Calculated properties

Calculations on Ta on Hf's site next to interstitial H in monoclinic HfO2 (P21/c) with HSE06 hybrid DFT yield an association energy for Ta_Hf⁺ + H_i⁺ ⇌ (Ta_Hf–H_i)²⁺ (isolated defects minus complex) of -0.15 eV, an association energy for Ta_Hf⁺ + H_i⁻ ⇌ (Ta_Hf–H_i)⁰ (isolated defects minus complex) of 0.65 eV, an association energy for Ta_Hf⁰ + H_i⁻ ⇌ (Ta_Hf–H_i)⁻ (isolated defects minus complex) of 0.23 eV and an association energy for Ta_Hf⁻ + H_i⁻ ⇌ (Ta_Hf–H_i)²⁻ (isolated defects minus complex) of -0.10 eV.

With r²SCAN with HSE06 band edges, we obtain for Ta on Li's site in LiTa3O8 (C2/c) (in the growth that favours it most) (remark: further charges may be stable) an E_form (EF at midgap) of -5.06 eV.

Calculations on the Fe_W + W_Fe antisite pair in WFe4Pt5 (P4/mmm) (charge: 0) with r2SCAN meta-GGA yield an E_f (close antisite pair) of 0.38 eV.

With HSE06 hybrid DFT, we obtain for the Sr–Nb complex (Sr_Zr–Nb_Zr) in monoclinic ZrO2 (remark: the host may rearrange around Nb_Zr–Sr_Zr(+1); the host may rearrange around Sr_Zr(0)) an association energy for Nb_Zr⁺ + Sr_Zr⁰ ⇌ (Nb_Zr–Sr_Zr)⁺ (isolated defects minus complex) of 0.16 eV.